formula & space group & theory & result \\
\hline
B1 Ga1 In2 N4 & I-42m & r2SCAN & Hill-averaged shear modulus G_H 97.87 GPa; modulus of elasticity (Hill average) 250.7 GPa; elastic stiffness coefficient c11 271.0 GPa; elastic stiffness coefficient c12 141.6 GPa; elastic stiffness coefficient c13 147.7 GPa \\
Hf5 W4 & I4/mmm & PET-OMAD-S (machine-learned potential) & Hill-averaged shear modulus G_H 47.36 GPa; modulus of elasticity (Hill average) 127.6 GPa; elastic stiffness coefficient c11 197.9 GPa; elastic stiffness coefficient c12 111.6 GPa; elastic stiffness coefficient c13 106.4 GPa; elastic stiffness coefficient c33 212.3 GPa \\